* magnesium bromide (MgBr$_2$) (P-3m1): HSEsol ΔH$_f$ -1.7 eV/atom [observed: formation enthalpy = -519 kJ/mol (298 K)]